| Compound | Symmetry | Functional | Remark | Energy of mixing from GeSbF5 and GeAsF5 in the P1 structure [meV/atom] |
|---|---|---|---|---|
| Ge2SbAsF10 | P1 | vdW-DF3-opt2 | doubtful: the cell and its end members may not have kept one structure | 4.542 |